Calculated properties

An O atom (bonded to 1 In and 2 Ga; to 1 In, 2 Ga and 1 Zn without the defect; 2.89 Å from the defect) at an O vacancy (charge +2; the missing O was bonded to 2 Ga and 1 Zn; nearest metals Ga at 2.5 Å, Ga at 2.9 Å, Zn at 3.0 Å, Ga at 3.6 Å and In at 3.8 Å) in reduced-density amorphous InGaZnO₄ (ρ = 4.75 g cm⁻³) was studied in r2SCAN (remark: not checked against measurements; a learned potential made the glass; without the cell's charged background, about 0.2 eV higher per unit of positive charge; with the core hole its sign may differ), where its initial-state O 1s core-level shift (CLS) from the mean O binding energy in the defect-free film equals 0.52 eV and its initial-state ΔBE(O 1s) vs. the same atom without the defect equals 0.58 eV.